Simulation summary

MgZn2O3(11-20) surface in P-3m1, 9.0 Å film
functional: HSE12
electron affinity (EA): 3.31 eV

Al2BP2As(11-20) surface in P3m1, 3.7 Å film
functional: r2SCAN
electron affinity (EA): 3.86 eV

Sb4SSeTe4, neutral vacancy on the Te sublattice (site 1 of 4) in a sheet, 20-atom cell
functional: PBEsol
remark: doubtful
electron affinity (EA): 4.33 eV

Rb2N3I in P4/mbm, (100) surface, 9.3 Å film
functional: HISS
electron affinity (EA): 1.09 eV

KCdAs in P4/nmm, (100) surface, 4.5 Å film
functional: r2SCAN
electron affinity (EA): 1.79 eV

VSnPtSe6 in Cm, two-dimensional crystal, 1 layer
functional: HSEsol
remark: doubtful: this k-mesh is coarse for a metal
electron affinity (EA): 4.92 eV

CoBr2 in P-3m1, sheet, 2 layers
functional: vdW-DF-cx+U+SOC
electron affinity (EA): 4.52 eV

GaSF, Sn on the Ga site in a sheet, 1 in 12
functional: BLYP
remark: doubtful
electron affinity (EA): 5.68 eV

Be2HgZnS4(010) surface in Cm, 7.3 Å film
functional: HSEsol
electron affinity (EA): 3.44 eV

ScSbSe2Te in Cm, two-dimensional crystal, 1 layer
functional: r2SCAN+D3(BJ)
remark: doubtful
electron affinity (EA): 3.79 eV

LaAuO in R-3m, (11-20) surface, 10.1 Å film
functional: LDA
electron affinity (EA): 3.17 eV

LiO2Cl, S on the Cl site in a sheet, 1 in 8
functional: PBEsol
remark: doubtful
electron affinity (EA): 3.18 eV

Hf3Zr2S5Se5 in Cm, sheet, 1 layer
functional: r2SCAN+rVV10
electron affinity (EA): 5.12 eV

ordered Rb0.2K0.8F(100) surface in C2/m, 11.0 Å film
functional: r2SCAN
electron affinity (EA): 0.82 eV

tetragonal cesium perrhenate(001) surface in I4_1/amd, 11.0 Å film
functional: r2SCAN
electron affinity (EA): 3.19 eV

CsTeSe3(001) surface in P2_1/c, 6.5 Å film
functional: v2-sregTM
electron affinity (EA): 3.31 eV

InAl2PSb2(11-20) surface in P3m1, 8.5 Å film
functional: r2SCAN
electron affinity (EA): 3.99 eV

ordered Si0.5Ge0.25Sn0.25(100) surface in P2/m, 20.0 Å film, hydrogen-capped
functional: HISS+SOC
electron affinity (EA): 3.73 eV

strontium sulfide, (001)-oriented slab, about 15 Å thick, with Cd for the outermost Sr
functional: LAK
electron affinity (EA): 5.20 eV

SrCrMn2F8(100) surface in Cmmm, 7.0 Å film
functional: r2SCAN
remark: not the ground state
electron affinity (EA): 3.09 eV

cesium uranate(100) surface in I4/mmm, 10.9 Å film
functional: HSE06
electron affinity (EA): 1.18 eV

NiBiO4(100) surface in I4_1md, 10.0 Å film
functional: HSE06
electron affinity (EA): 6.84 eV

Ga3As2Sb in P31m, (10-10) surface, 12.3 Å film
functional: LDA
electron affinity (EA): 4.26 eV

InGaBP3 in Cm, (010) surface, 9.1 Å film
functional: MS1
electron affinity (EA): 4.13 eV